DFT results

At the DFT-r2SCAN level, Ti4O (No. 47) shows an optical reflectivity R at 450 nm of 54 %, an optical reflectivity R at 550 nm of 58 %, an optical reflectivity R at 633 nm of 58 % and an optical reflectivity R at 650 nm of 58 %.